DFT results

Q: What does r2SCAN+rVV10 give for GaN in the zinc blende structure with magnesium occupying 2.08% of the cation sites and oxygen 2.08% of the anion sites (fully relaxed Ga₄₇MgN₄₇O supercell, one special quasi-random structure)?
A: The average volume per cation is 22.67 Å^3.

Task: estimate the r2SCAN+rVV10 result for polar orthorhombic (Pca21) Hf₀.₅Zr₀.₅O₂ with Be on 3.12% of the cation sites and compensating vacancies on 1.56% of the O sites (0 GPa, one Zr₁₆Hf₁₅BeO₆₃ quasirandom supercell, spatially uniform +P to −P switching, cross-plane oxygen motion through Pbcm).
Answer: volume per cation site at the transition state 32.78 Å^3 and theoretical band gap (at the transition state) 4.0 eV

Task: estimate the r2SCAN+rVV10 result for t-Hf₀.₅Zr₀.₅O₂ (space group P42/nmc) with 12.5% P on the cation sublattice and 3.12% compensating cation vacancies per cation site (fully relaxed Zr₁₄Hf₁₃P₄O₆₄ supercell, one special quasi-random structure) (remark: the tetragonal cell is distorted, and is tetragonal only on average).
Answer: average volume per cation 33.36 Å^3

Q: What does r2SCAN+rVV10 give for polar orthorhombic (Pca21) Hf₀.₅Zr₀.₅O₂ with Mg on 3.12% of the cation sites and compensating vacancies on 1.56% of the O sites ((001) layer, 0% biaxial strain, one quasi-random Zr₁₆Hf₁₅MgO₆₃ structure, lowest polarization-inversion path found with no constraint on the path, 32 formula units)?
A: The volume per cation site at the transition state is 33.52 Å^3 and the theoretical band gap (at the transition state) is 4.5 eV.

Q: What does r2SCAN+rVV10 give for wurtzite ZnO doped with 50% Mg on the cation sites (Zn₂₄Mg₂₄O₄₈ SQS (one configuration), (0001) film strained biaxially by -3%, homogeneous +P to -P or reverse switching through the layered hexagonal structure)?
A: The volume per cation site at the transition state is 21.73 Å^3, the transition-state c/a ratio is 1.606 and the theoretical band gap (at the transition state) is 2.4 eV.

Task: estimate the r2SCAN+rVV10 result for wurtzite GaN doped with 16.7% La on the cation sites (Ga₄₀La₈N₄₈ SQS (one configuration), (0001) film strained biaxially by -2%, homogeneous +P to -P or reverse switching through the layered hexagonal structure).
Answer: volume per cation site at the transition state 26.97 Å^3, transition-state c/a ratio 1.820 and theoretical band gap (at the transition state) 1.2 eV

Q: What does r2SCAN+rVV10 give for layered hexagonal (held flat) ZnO with Mg on 25% of the cation sites, with the dopants confined to every second basal plane (stress-free, Zn36Mg12O48 cell)?
A: The average volume per cation is 22.25 Å^3 and the ratio of the c to the a lattice parameter is 1.263.

Task: estimate the r2SCAN+rVV10 result for Na-doped wurtzite ZnO with 4.17% cation substitution and compensating O vacancies on 2.08% of O sites (fully relaxed Zn₄₆Na₂O₄₇ supercell, one special quasi-random structure).
Answer: average volume per cation 23.74 Å^3, ratio of the c to the a lattice parameter 1.606 and mean wurtzite u value 0.3828